First-principles data

triclinic C13H15NO3 (P-1, No. 2)
functional: r²SCAN+rVV10
rigidity modulus: 6.1 GPa
Young's modulus E: 16.0 GPa
Poisson coefficient: 0.30
mass density: 1.41 g/cm3
bulk modulus: 11.8 GPa
elastic anisotropy (universal index): 4.2

triclinic MnC6O6N2H6S2F6 (P-1, No. 2)
functional: r²SCAN+U+rVV10
rigidity modulus: 7.3 GPa
Young's modulus E: 18.6 GPa
Poisson coefficient: 0.26
mass density: 2.14 g/cm3
bulk modulus: 12.0 GPa
elastic anisotropy (universal index): 4.2

SrCaRuO4 (I4mm)
functional: r2SCAN
rigidity modulus: 73.7 GPa
Young's modulus E: 190 GPa
Poisson coefficient: 0.29
mass density: 5.28 g/cm3
bulk modulus: 152 GPa
elastic anisotropy (universal index): 0.74

monoclinic calcium hafnium zirconium phosphide Ca2HfZrP4 (P2/m, No. 10)
functional: r2SCAN
rigidity modulus: 60.7 GPa
Young's modulus E: 148 GPa
Poisson coefficient: 0.22
mass density: 4.66 g/cm3
bulk modulus: 86.8 GPa
elastic anisotropy (universal index): 0.48